DFT results

| formula | symmetry | case | method | remark | result |
|---|---|---|---|---|---|
| CaNi2Si | P63/mmc | - | HSE06 | not checked against measurements | total Fermi surface area, summed over both spins 29.6 Å⁻²; average Fermi velocity 8.03 ×10⁵ m/s; density of states at the Fermi level 0.411 states/(eV atom) |
| 4H-carborundum | - | Al substitutional on Si, 4H polytype, charge 0, spin 1/2, on the hexagonal site of Si, about C1 symmetry, nucleus: C with 3 Si at 1.85 to 1.86 Å and 1 Al at 2.01 Å, with the most spin | DD-PBE0 on HSE06 geometries | the cell is far too small for this state; sensitive to the k-mesh; rough, as it's sensitive to the k-mesh | ¹³C isotropic hyperfine parameter a_iso 6.70 MHz; ¹³C anisotropic hyperfine parameter b (A∥ = a + 2b) 10.0 MHz |